Computed values

| formula | symmetry | theory | mean distance between the gallium site and the 3 closest atoms [Å] |
|---|---|---|---|
| Sr2CoGa2O6 | C2/m | DFT (r2SCAN) | 1.782 |